Calculated properties

According to DFT (r2SCAN), the (Hf_Al–Ga_Al) defect complex in AlN (aluminum nitride) (in the q = -1 charge state) (remark: such values missed their lab check) has an initial-state N 1s BE shift vs. pristine bulk (one atom, 2.0 Å from defect center) of -1.85 eV, an initial-state N 1s BE shift vs. pristine bulk (one atom, 2.2 Å from defect center) of -0.82 eV, an initial-state EB(defective) − EB(pristine) for N 1s, averaged over 2 atoms 2.6 Å from the defect center of -0.18 eV, an initial-state EB(defective) − EB(pristine) for N 1s, averaged over 2 atoms 3.0 Å from the defect center of -0.46 eV, an initial-state N 1s BE shift vs. pristine bulk (one atom, 3.4 Å from defect center) of -0.71 eV and an initial-state EB(defective) − EB(pristine) for N 1s, averaged over 2 atoms 4.2 Å from the defect center of -1.01 eV.